ZnAlSbSe (No. 160) / r2SCAN+rVV10 / magnetic moment 0.00 μB per atom
ordered Ba0.75Ca0.25O (No. 38) / r²SCAN / magnetic moment 0.00 μB per atom
CrRuTe3 (No. 12) / r2SCAN+rVV10 (remark: the magnetic order is undecided) / magnetic moment 0.62 μB per atom
YCoIn2 (No. 51) / r²SCAN (remark: the magnetic order is undecided) / magnetic moment 0.44 μB per atom
AgIn6Ti16Se32 (No. 160) / r²SCAN (remark: the magnetic order is undecided) / magnetic moment 0.05 μB per atom
Li2(B2H7)(BH4) (Cmmm) / r²SCAN / magnetic moment 0.00 μB per atom
Fe11Mo6O32 (No. 111) / r2SCAN+U (remark: the magnetic order is undecided) / magnetic moment 0.24 μB per atom
LaAgRuO4 (No. 26) / r²SCAN (remark: the magnetic order is undecided) / magnetic moment 0.29 μB per atom
YIn2N3 (No. 164) / r2SCAN+rVV10 / magnetic moment 0.00 μB per atom
AgMnFeO4 (No. 13) / r2SCAN+U / magnetic moment 0.00 μB per atom
TiFeAl (No. 63) / r²SCAN / magnetic moment 0.37 μB per atom
Sn3MoO6 (No. 14) / r2SCAN+rVV10 / magnetic moment 0.00 μB per atom